Computed values

Ir₂LaZn₄ (P4₂/mnm) by r2SCAN => iridium electric field gradient (Vzz) -27.0 ×10²¹ V/m², Ir quadrupolar asymmetry parameter ηQ 0.86
PtTaTe₅ (Cmcm) by r2SCAN+rVV10 => platinum electric field gradient (Vzz) -5.11 ×10²¹ V/m², Pt quadrupolar asymmetry parameter ηQ 0.23
Co4AuAl5 (P4/mmm) by r2SCAN => gold electric field gradient (Vzz) 5.00 ×10²¹ V/m², Au quadrupolar asymmetry parameter ηQ 0.65, absolute value of the nuclear quadrupole coupling constant of gold 66.1 MHz, highest NQR transition frequency for Au 35.3 MHz
CIrSr₂ (Immm) by r2SCAN+rVV10 => iridium electric field gradient (Vzz) -89.5 ×10²¹ V/m², Ir quadrupolar asymmetry parameter ηQ 0.01
Au₂F₈Mg (C2/m) by r2SCAN+rVV10 => gold electric field gradient (Vzz) -30.3 ×10²¹ V/m², Au quadrupolar asymmetry parameter ηQ 0.09
CrF₆Sr (R3̄) by r2SCAN+U => strontium electric field gradient (Vzz) -0.01 ×10²¹ V/m², Sr quadrupolar asymmetry parameter ηQ 0.00, absolute value of the nuclear quadrupole coupling constant of strontium 0.075 MHz, highest NQR transition frequency for Sr 0.013 MHz
La2Ag3AuAl4 (P-4m2) by r2SCAN => gold electric field gradient (Vzz) -10.9 ×10²¹ V/m², Au quadrupolar asymmetry parameter ηQ 0.00
As₄AuCu₃La₂ (P4̄m2) by r2SCAN => gold electric field gradient (Vzz) -2.92 ×10²¹ V/m², Au quadrupolar asymmetry parameter ηQ 0.00
Cs₃F₇Ir (P4/mbm) by r2SCAN => iridium electric field gradient (Vzz) -45.2 ×10²¹ V/m², Ir quadrupolar asymmetry parameter ηQ 0.06, absolute value of the nuclear quadrupole coupling constant of iridium 892 MHz, highest NQR transition frequency for Ir 446 MHz
La₃NiPt₂Rh₆ (R3̄m) by r2SCAN => platinum electric field gradient (Vzz) -14.0 ×10²¹ V/m², Pt quadrupolar asymmetry parameter ηQ 0.00
BaBrO₄Os (C2/m) by r2SCAN+rVV10 => osmium electric field gradient (Vzz) 21.3 ×10²¹ V/m², Os quadrupolar asymmetry parameter ηQ 0.15
CaHf₂Pt₂ (I4/mmm) by r2SCAN => hafnium electric field gradient (Vzz) 20.5 ×10²¹ V/m²
Y2WIr3 (P63/mmc) by r2SCAN => iridium electric field gradient (Vzz) -14.0 ×10²¹ V/m², Ir quadrupolar asymmetry parameter ηQ 0.60
AuIrZn₂ (P4/mmm) by r2SCAN => iridium electric field gradient (Vzz) 8.59 ×10²¹ V/m², Ir quadrupolar asymmetry parameter ηQ 0.00, absolute value of the nuclear quadrupole coupling constant of iridium 170 MHz, highest NQR transition frequency for Ir 84.8 MHz, gold electric field gradient (Vzz) 31.0 ×10²¹ V/m², Au quadrupolar asymmetry parameter ηQ 0.00
CuPdPtSc (I4̄m2) by r2SCAN => platinum electric field gradient (Vzz) 22.0 ×10²¹ V/m², Pt quadrupolar asymmetry parameter ηQ 0.00
Ba₆NPd (C2/m) by r2SCAN+rVV10 => nitrogen electric field gradient (Vzz) -0.33 ×10²¹ V/m², N quadrupolar asymmetry parameter ηQ 0.72, absolute value of the nuclear quadrupole coupling constant of nitrogen 0.161 MHz, highest NQR transition frequency for N 0.150 MHz
AuCuS₂Se₂ (P2₁/m) by r2SCAN => gold electric field gradient (Vzz) 22.7 ×10²¹ V/m², Au quadrupolar asymmetry parameter ηQ 0.16
BIrMgNi₂ (P4/mmm) by r2SCAN => iridium electric field gradient (Vzz) -26.9 ×10²¹ V/m², Ir quadrupolar asymmetry parameter ηQ 0.00, absolute value of the nuclear quadrupole coupling constant of iridium 532 MHz, highest NQR transition frequency for Ir 266 MHz
YPtAl6 (P4/mmm) by r2SCAN => platinum electric field gradient (Vzz) 10.4 ×10²¹ V/m², Pt quadrupolar asymmetry parameter ηQ 0.00
Ti4AuGeC2 (P-6m2) by r2SCAN => gold electric field gradient (Vzz) -35.5 ×10²¹ V/m², Au quadrupolar asymmetry parameter ηQ 0.00, absolute value of the nuclear quadrupole coupling constant of gold 469 MHz, highest NQR transition frequency for Au 235 MHz
IrLaMgSi₂ (I4̄m2) by r2SCAN => iridium electric field gradient (Vzz) -8.62 ×10²¹ V/m², Ir quadrupolar asymmetry parameter ηQ 0.00, absolute value of the nuclear quadrupole coupling constant of iridium 170 MHz, highest NQR transition frequency for Ir 85.0 MHz
AuCl₂I (Pnma) by r2SCAN+rVV10 => gold electric field gradient (Vzz) -18.3 ×10²¹ V/m², Au quadrupolar asymmetry parameter ηQ 0.38, absolute value of the nuclear quadrupole coupling constant of gold 242 MHz, highest NQR transition frequency for Au 124 MHz
Ga₂PtZn (Cmcm) by r2SCAN => platinum electric field gradient (Vzz) 17.7 ×10²¹ V/m², Pt quadrupolar asymmetry parameter ηQ 0.76
Br₈Hg₂PdTl₂ (C2/m) by r2SCAN+rVV10 => mercury electric field gradient (Vzz) -48.3 ×10²¹ V/m², Hg quadrupolar asymmetry parameter ηQ 0.29, absolute value of the nuclear quadrupole coupling constant of mercury 452 MHz, highest NQR transition frequency for Hg 229 MHz